Computed values

crystal & symmetry & system & functional & density of states N(E) averaged over approximately EF ± 0.2 eV [states/eV per atom] \\
\hline
HfZrNbS₆ & P312 & sheet, 2 layers & r²SCAN+D3(BJ) & 0.495 \\